Calculated properties

| crystal | symmetry | case | theory | surface energy [J/m²] |
|---|---|---|---|---|
| (011)-oriented HBO surface | Pmmn, No. 59 | - | r2SCAN+rVV10 | 0.10 |
| Na3Li3Sb2F12 | Ia-3d | (211) surface | r2SCAN+rVV10 | 0.33 |
| (001)-oriented Ag3Br surface | Pmma, No. 51 | - | r2SCAN+rVV10 | 0.16 |
| (111)-oriented TiAl5 surface | P2/m, No. 10 | - | r²SCAN | 0.98 |
| (110)-oriented Mo3C2 surface | Pmn2_1, No. 31 | - | r²SCAN | 2.73 |
| (0001)-oriented GeTe surface | P6_3mc, No. 186 | - | r2SCAN+rVV10 | 0.15 |
| (102)-oriented CaGeN2 surface | P2_12_12_1, No. 19 | - | r2SCAN+U | 1.61 |
| Pt5SbSe3 | Pc | (10-3) surface | r²SCAN | 0.79 |
| TiMoGeSi3 | P4mm | (110) surface | r²SCAN | 1.81 |
| Y3S4 | Pm-3m | (110) surface | r²SCAN | 0.74 |
| NaLaCd2Te2S2 | R-3m | (0001) surface | r2SCAN+rVV10 | 0.44 |
| MgAl4Te7 | P1 | (01-2) surface | r²SCAN | 0.37 |
| (10-17)-oriented ilmenite NiTiO3 surface | R-3, No. 148 | - | r²SCAN | 1.14 |
| LuZrCo4 | F-43m | (110) surface, no spin | GGA-PBEsol | 2.48 |
| (021)-oriented Ca3Mg5Zn10 surface | Cc, No. 9 | - | r²SCAN | 0.90 |
| Y8AuP3S4 | R-3m | (01-12) surface | r²SCAN | 0.79 |